{"formula": "amorphous mixed oxide of indium, gallium and zinc in the atomic proportions 3:2:1", "case": "36 In atoms, non-defective cell, melt-quench realization 3", "xc": "r²SCAN", "remark": "not checked against measurements; a learned potential made the glass", "site-to-site standard deviation of the initial-state indium 1s core-level shift [eV]": 0.26, "initial-state min(E_B) − ⟨E_B⟩ for In 1s [eV]": -0.57, "highest initial-state In 1s binding energy minus the mean for the same atoms [eV]": 0.59}
{"formula": "the reaction Ni(CO)* → Ni* + CO* on Al-terminated NiAl(100)", "xc": "RPBE//rev-vdW-DF2", "remark": "this method puts whole depositions too far uphill", "reaction energy at infinite separation of the adsorbed species [eV]": 0.59}
{"formula": "β-Si3N4(0001) with a mixed termination of 6.0 NH2 nm⁻² and 6.0 NH nm⁻²", "case": "etch step (*N)2(*NH)SnF + HF(g) + H2O(g) → (*N)2SnF2···*NH2 + H2O(g) (HF adding across the Sn-N back bond (to *NH), with H2O as the proton's relay; Sn in place of the reacting Si atom), A_cell = 1.50 nm²", "xc": "transition-state theory on HSE06-D3(BJ)//r²SCAN+rVV10", "remark": "r2SCAN+rVV10 missed its lab check on barriers; a lower path may exist", "log10 of the rate constant in s⁻¹ for reaction from the adsorbed state at 25 °C": -7.2, "log10 of the rate constant in s⁻¹ for reaction from the adsorbed state at 250 °C": 1.0, "log10 of the rate constant in s⁻¹ for reaction from the adsorbed state at 600 °C": 5.4}
{"formula": "TiN", "sg": "Fm-3m", "case": "atomic Cu adsorbate on the (100)-oriented surface, surface: vicinal (501), unreconstructed, step direction: [010], terrace width: 10.5 Å, coverage: 1 Cu per 8.4 Å of step, site: terrace center, Ti neighbors: 2 (terrace)", "xc": "GGA-PBEsol", "remark": "not checked against measurements", "relative energy ΔE with respect to the most favorable terrace site [eV]": 0.03}
{"formula": "thermal ALD of RuSi with RuH2(PF3)4 as the first precursor and SiCl4 then H2 as co-reactants on the Ru/Si-terminated (110) face of CsCl-structured RuSi", "case": "doses: 10 Pa for 2 s then 100 Pa for 10 s then 100 Pa for 10 s, with 5 s purges", "xc": "a mean-field microkinetic model on r²SCAN+rVV10//rev-vdW-DF2 (worse than guessing on published processes)", "remark": "this model missed its lab check; growth from the precursor alone may be false; self-limited growth, off the film's composition, with solid RuP favoured; the precursor alone deposits more if its residues can form a compound; growth that counts as self-limited may still rise with the dose", "net Ru deposition per ALD cycle at 400 °C [atoms/nm²]": 9.1}
{"formula": "gas-phase proton-transfer reaction SiBr2(NH2)2 + NH3 → SiBr(NH2)3 + HBr", "xc": "transition-state theory with Eckart tunneling on PBE0-D3(BJ)//ωB97X-D3(BJ)", "remark": "the same calculation in ωB97M-V missed its lab check on rates; a lower saddle may exist", "log10 k at 100 °C (high-pressure limit, k in cm³ molecule⁻¹ s⁻¹)": -13.9, "log10 k at 200 °C (high-pressure limit, k in cm³ molecule⁻¹ s⁻¹)": -13.4, "log10 k at 300 °C (high-pressure limit, k in cm³ molecule⁻¹ s⁻¹)": -13.4, "log10 k at 400 °C (high-pressure limit, k in cm³ molecule⁻¹ s⁻¹)": -13.5}
{"formula": "reaction Rh(C2H4)2(Cp)* → Rh(C2H4)2* + (Cp)* on Rh(111) precovered with 10.2 O per nm²", "case": "slab cell with a surface area of 1.57 nm²", "xc": "rev-vdW-DF2", "remark": "the barrier may be too high, as the path starts above the reactants' lowest state; DFT didn't follow the whole path", "transition-state Rh–C bond length for the bond being broken [Å]": 2.13, "rigid-slab imaginary frequency at the first-order saddle point, given as a positive number [cm⁻¹]": 79, "net adsorbate charge at the transition state from Bader analysis [e]": 0.67, "ZPE correction to the forward barrier [eV]": -0.07}
{"formula": "rhombohedral AlLaO3", "case": "Re-on-Al substitution", "xc": "DD-RSH-CAM", "most positive stable charge state [e]": 4, "lowest stable charge state [e]": -2}
{"formula": "α-cristobalite SiO2(101) with 4.9 OCH3 per nm²", "case": "band of the O-C stretch of CH3 bonded to O (mixed with the Si-O stretch of O bonded to C and Si; 8 modes per cell), 1.6 nm² cell", "xc": "rev-vdW-DF2", "remark": "not checked against measurements", "infrared intensity per cell for polarization perpendicular to the surface [km/mol]": 520}
{"formula": "rhombohedral NbLiO3", "sg": "R3c", "case": "Er-on-Li substitution", "xc": "r²SCAN with HSE06 band edges + a polaron self-interaction correction", "zero-phonon line for hole capture in charge state +1 [eV]": 4.41, "d_FC (hole capture, initial charge state +1) [eV]": 0.67, "average phonon energy for hole capture in charge state +1 [meV]": 87, "HR factor S, lower limit (h⁺ capture, charge state +1)": 7.7, "classical barrier for nonradiative hole capture in charge state +1 [eV]": 5.22, "photoluminescence linewidth at room temperature for recombination of a valence-band hole with the defect in charge state +1 [eV]": 0.59}
{"formula": "1.3×10²¹ cm⁻³ Pb-doped SiC (polytype 4H, P63mc, C-site dopant fraction 2.78%)", "case": "ordered neutral h-site dopants, 4 Si neighbors, undoped-host lattice (r2SCAN), site sym. 3m, w/o SOC", "xc": "r²SCAN", "remark": "not checked against measurements; another form is close in energy, and other methods may prefer it", "calculated ε̄ − E_V of the second-lowest in-gap impurity band [eV]": 1.05, "calculated onset of the second-lowest impurity band in the band gap above the VBM [eV]": 0.83, "calculated top of the second-lowest impurity band in the band gap, measured from the valence band maximum [eV]": 1.76, "filling of the second-lowest impurity band in the gap [%]": 100, "Pb projection of the second impurity band up from the bottom of the gap [%]": 31, "percentage of the second-lowest in-gap impurity band on the neighbors of Pb [%]": 21}
{"formula": "the aqueous cleavage of the Y-O bond of Y(OH)F(H2O)-OY(OH)2(H2O) (a cluster model of Y2O3) by F⁻", "case": "3 further explicit waters, etchant at 1 mol/L, a path on which the metal first binds the new group", "xc": "r²SCAN-D4/SMD//B3LYP-D4", "remark": "this method missed its lab check; includes the metal's uptake of water; the metal may hold too few waters; forms with a further bridge, which can be much lower, were left out", "Gibbs free energy of the reactant complex relative to the separated reactants at 25 °C [kJ mol⁻¹]": -64.3, "free energy of the Y–F bond-forming transition state TS1 relative to the isolated reactants at 25 °C [kJ mol⁻¹]": -42.8}
{"formula": "Sb-doped 2H-WS2 (P63/mmc) with 1% of S sites substituted (3.7×10²⁰ cm⁻³)", "case": "layered crystal in bulk form, ordered neutral dopants, lattice vectors from the r2SCAN+rVV10-relaxed undoped crystal", "xc": "r²SCAN on r²SCAN+rVV10 geometries", "remark": "the same calculation in HSE06 missed its lab check", "spin-orbit correction to the optical mass of the rigid-band host at equal hole concentration [%]": 0.0}
{"formula": "amorphous mixed oxide of indium, gallium and zinc in the atomic proportions 5:1:6", "case": "Zn atom (bonded to 3 O and 1 H; to 4 O without the defect; 1.71 Å from the defect) at an O vacancy holding one H (charge -1; as H on metal; the missing O was bonded to 1 In, 1 Ga and 2 Zn; nearest metals Ga at 1.5 Å, Zn at 1.9 Å, In at 2.0 Å, Zn at 2.7 Å and Zn at 2.8 Å)", "xc": "r²SCAN", "remark": "such values missed their lab check; a learned potential made the glass; it may ionize in a larger cell; metals trap two of the electrons, and in HSE06 such forms are almost never as stable as charge +1", "⁶⁷Zn quadrupole coupling constant (C_Q) [MHz]": 40.1, "electric-field-gradient (EFG) asymmetry η": 0.34}
{"formula": "Ta(110) (clean surface)", "case": "surface Ta atom (bonded to 10 Ta, and to 2 F and S of the adsorbate; 0.1 Å above the adsorbate-free surface's top heavy atom) beside reacted SF6 (split into FS (on Ta) and 5 × F (on Ta)), coverage = 0.81/nm2", "xc": "r²SCAN+rVV10", "remark": "other products may be lower", "minimum Ta–Ta bond length [Å]": 2.83, "upper end of the Ta–Ta bond-length range [Å]": 3.44, "shortest Ta(surface)–F(adsorbate) bond length [Å]": 2.26, "Ta-F bond length to adsorbate (max) [Å]": 2.27, "surface–adsorbate Ta–S bond length [Å]": 2.66}
{"formula": "vacuum-separated HfO2 (-111) slab containing 6 cation layers and constructed from the monoclinic structure (space group P21/c)", "case": "bare, defects per 44 Å²: 2 Y on Hf and 1 V_O, dopant position: cation layer 2 (surface = 1)", "xc": "r²SCAN+rVV10", "remark": "not checked against measurements; includes a move of the O vacancy to the surface", "layer-resolved mean bond-vector change on doping, cation layer 1 from the dopant side [Å]": 0.82, "layer-resolved mean bond-vector change on doping, cation layer 2 from the dopant side [Å]": 0.42, "layer-resolved mean bond-vector change on doping, cation layer 3 from the dopant side [Å]": 0.17, "layer-resolved mean bond-vector change on doping, cation layer 4 from the dopant side [Å]": 0.09, "layer-resolved mean bond-vector change on doping, cation layer 5 from the dopant side [Å]": 0.05, "layer-resolved mean bond-vector change on doping, cation layer 6 from the dopant side [Å]": 0.04}
{"formula": "amorphous InGaO_x (In/Ga = 1/2)", "case": "O atom (bonded to 1 In and 2 Ga at 1.81 to 2.10 Å), non-defective cell, melt-quench realization 4", "xc": "r²SCAN with semicore states", "remark": "such values missed their lab check; a learned potential made the glass", "C_Q(¹⁷O) [MHz]": 5.85}
{"formula": "Al2Cu", "sg": "I4/mcm", "case": "freestanding 3.11 nm (110) film, 29-atomic-layer slab with two Al-terminated surfaces, each cleaved 1.35 Å above the underlying Al layer, top side carrying an ordered H adlayer of 4.9 × 10¹⁴ atoms/cm²", "xc": "PBEsol on rescaled r²SCAN geometries", "remark": "this method missed its lab check on elements' work functions", "mean work function φ (upper and lower surfaces) [eV]": 4.34}
{"formula": "rutile SnO2", "sg": "P42/mnm", "case": "H–N defect pair (H(i)–N(O)), q = 0, point group Cs", "xc": "r²SCAN", "d(H–N) at the defect [Å]": 1.024, "H...O separation between the hydrogen of the defect and the closest acceptor it points towards [Å]": 2.146, "net integrated spin magnetization [Bohr magnetons]": 0}
{"formula": "interstitial H in amorphous In-Sn-O with an In/Sn atomic ratio of 5/1", "case": "155-atom supercell, sample 4", "xc": "HSE", "remark": "a learned potential made the glass; not checked against measurements; the RPA puts such levels lower in energy", "+1/-1 charge-state transition level measured downward from the CBM (each charge at its preferred site, non-hydride configurations excluded at -1) [eV]": -1.34, "energy of the conduction band minimum relative to the (+1/-1) transition level, between each charge state's most favourable site [eV]": -0.90}
{"formula": "substrate-free HfO2 film with a thickness of 6 cation layers, cut parallel to the (100) plane of the polar Pca21 crystal", "case": "c-axis polarization, (1×2) surface cell, unpassivated, 1 Ce on Hf sites in a 51 Å² cell, dopants in the second cation layer", "xc": "r²SCAN+rVV10", "remark": "this method missed its lab check", "segregation energy of Ce from the film's middle, negative if favorable [eV per Ce]": -0.115}
{"formula": "ZrO2(-111) (monoclinic, hydroxylated, bridging OH at 4.5 nm⁻²)", "case": "surface Zr atom (bonded to 6 O; 1.2 Å below the adsorbate-free surface's top heavy atom) beside the adsorbed product of the step O-H* + (O)2Zr(C5H5)(NMe2)* → (O)3Zr(C5H5)* + HNMe2 (earlier: ZrCp(NMe2)3 binds at O-H and loses NMe2 as HNMe2, then the grafted group loses NMe2 as HNMe2 to another O-H), coverage = 0.75/nm2", "xc": "PBEsol ΔSCF on r²SCAN+rVV10 geometries", "remark": "its lab check passed, but had no case like this; its calibration, in a metal, may not carry over; the product may have lower forms; less sure for a transition metal in a compound", "Zr 3d5/2 core-level binding energy (CLBE, from the surface's pre-adsorption vacuum level, aligned to one measured peak) [eV]": 186.30}
{"formula": "Cu", "sg": "Fm-3m", "case": "Mn-P pair (Mn on Cu's site and P on Cu's site), 108-site supercell, 2.56 Å apart, on lattice sites 2.53 Å apart, sharing 4 host neighbours", "xc": "r²SCAN", "excess relaxation volume of the pair over the two separated defects combined [Å^3]": -0.1, "maximum host-atom displacement [Å]": 0.05, "Bader charge on Mn [e]": 0.74, "d_min(Mn-Cu) [Å]": 2.56, "distance of the manganese atom from its nominal lattice position [Å]": 0.02, "Bader charge on P [e]": -0.64}
{"formula": "reduced-density amorphous InGaZnO4 (ρ = 5.24 g cm⁻³)", "case": "In atom (with a share of the trapped electrons; neighbours O at 2.12, 2.12, 2.16 and 2.50 Å; nearest metal Zn at 2.69 Å; 1.7 Å from the defect) at an O vacancy with one H 2.5 Å away (charge -1; as H on metal; the missing O was bonded to 2 In and 2 Zn; the metals nearest to the vacant site are In at 1.7 Å, Zn at 1.8 Å, In at 2.1 Å, Zn at 2.3 Å and Ga at 3.4 Å)", "xc": "HSE06 ΔSCF on r²SCAN geometries", "remark": "not checked against measurements; a learned potential made the glass; it may ionize in a larger cell; metals trap two of the electrons, and in HSE06 such forms are almost never as stable as charge +1; without the cell's charged background, about 0.2 eV higher per unit of positive charge", "ΔBE(In 3d) relative to the In mean in the defect-free film [eV]": -0.83}
{"formula": "Ge on Hf's site near the interface of monoclinic HfO2(001) on amorphous SiO2", "case": "0.5 Å into monoclinic HfO2 from interface 2, site bonded to 7 O", "xc": "r²SCAN", "remark": "one site in one model; the same calculation in HSE06 missed its lab check", "CTL (0/-2) relative to the m-HfO2 VBM [eV]": 3.35}
{"formula": "GaAlAs2 in the P-4m2 structure with 3.12% substitution of As by C (6.8×10²⁰ cm⁻³)", "case": "ordered alloy, periodic dopants in charge state q = 0, undoped lattice parameters from r2SCAN, w/o SOC", "xc": "LAK on r²SCAN geometries", "remark": "not checked against measurements", "energy of the zone-centre electron valley measured from the conduction-band edge, without doping [eV]": 0.143, "doping-induced shift of the Γ valley relative to the conduction band edge [eV]": -0.059, "energy of the conduction valley at 0.94 of the way from Γ to M relative to the band edge in the undoped host [eV]": 0.248, "change in the conduction valley energy at 0.94 of the Γ→M path relative to the band edge due to doping [eV]": 0.036}
{"formula": "aqueous equilibrium [MoO(OH)3(H2O)] + HSO4⁻ + H⁺ ⇌ [MoO(SO4)(OH)(H2O)3]", "case": "ligand, in any protonation state: sulfate", "xc": "LC-ωPBE-D3(BJ)/SMD//B3LYP-D4 with no outer waters and a literature proton hydration energy", "remark": "not checked against measurements, and ωB97M-V/SMD's mean absolute error on binding constants is 9.3 log units", "base-10 logarithm of the equilibrium constant at 25 °C": 2.0}
{"formula": "amorphous mixed oxide of indium, gallium and zinc in the atomic proportions 1:1:4", "case": "Zn atom (bonded to 4 O at 1.93 to 2.09 Å) (the higher in coupling of 2 such), non-defective cell, melt-quench realization 6", "xc": "r²SCAN with semicore states", "remark": "such values missed their lab check; a learned potential made the glass", "⁶⁷Zn quadrupole coupling constant (C_Q) [MHz]": 16.5}
{"formula": "amorphous mixed oxide of indium, gallium and zinc in the atomic proportions 3:1:1", "case": "O atom (bonded to 2 In, 1 Ga and 1 Zn; 2.74 Å from the defect) at interstitial H (charge -1; as a hydroxyl; nearest metals Ga at 2.5 Å, In at 2.6 Å, In at 2.7 Å, Zn at 2.8 Å and In at 2.8 Å)", "xc": "LAK on r²SCAN geometries", "remark": "such values missed their lab check; a learned potential made the glass; it may ionize in a larger cell; metals trap two of the electrons, and in HSE06 such forms are almost never as stable as charge +1", "C_Q(¹⁷O) [MHz]": -2.20}
{"formula": "GaN", "case": "P–Ca defect pair (P(N)–Ca(Ga)), lowest-energy configuration for each charge state", "xc": "DD-r²SCAN", "remark": "not checked against measurements", "defect relaxation volume for q = 0 [Å^3]": 24.2, "biaxial strain coefficient of the formation energy, (001) plane, tensile strain positive, charge state q = 0 [meV/%]": -662, "strain derivative of the defect formation energy under uniaxial tension along [100], charge state 0 [meV/%]": -223}
{"formula": "amorphous mixed oxide of indium, gallium and zinc in the atomic proportions 2:1:1", "case": "Ga atom (neighbours O at 1.86, 1.91, 1.96 and 1.97 Å; H at 1.79 Å; nearest metal Zn at 2.88 Å; 1.7 Å from the defect) at an O vacancy holding two H (charge +2; as one H on metal and a hydroxyl; the missing O was bonded to 1 In, 2 Ga and 1 Zn; nearest metals Ga at 1.7 Å, Zn at 2.0 Å, In at 2.2 Å, Ga at 2.9 Å and In at 3.8 Å)", "xc": "r²SCAN ΔSCF", "remark": "not checked against measurements; a learned potential made the glass; without the cell's charged background, about 0.2 eV higher per unit of positive charge", "ΔBE(Ga 2p) relative to the Ga mean in the defect-free film [eV]": 0.42}
{"formula": "3C-SiC", "sg": "F-43m", "case": "W-on-Si substitution, 3C polytype, charge +1, spin 1/2, about D2d symmetry, nucleus: C with 4 Si at 1.88 to 1.89 Å, 3.63 Å from the atom with the most spin, mean of 4 alike", "xc": "r²SCAN on HSE06 geometries", "remark": "in a test radical the isotropic part was over 25% off the all-electron value", "isotropic ¹³C hyperfine coupling constant [MHz]": -1.12, "b(¹³C) (where A∥ = a + 2b) [MHz]": 0.21}